Computed values

rhombohedral Bi2Te3 in R-3m / r²SCAN+rVV10 / static relative permittivity: 74; vs lab value: static permittivity 75 (along c)